First-principles data

## MnTiVSe4 (space group P1), Zr substituting for Ti, 1 in 4
hybrid DFT (HSE06) results
ΔE_sub: -0.74 eV